Crystal, Symmetry, Functional, Remark, Formation energy [eV/atom], experiment
ideal β-cristobalite GeO2, Fd-3m, PBEsol, doubtful: it includes the strain energy of another functional's geometry, -1.3, GeO2 (phase not stated): formation enthalpy = -2.004 eV/atom (298 K)
HfCrCN, No. 123, MACE-MPA-0 (machine-learned potential), -, -0.8, -
Cd3In2GeO8, Cm, PBE, doubtful: it includes the strain energy of another functional's geometry, -1.3, -
Ga2TeSe, Pbcm, PBE, -, -0.3, -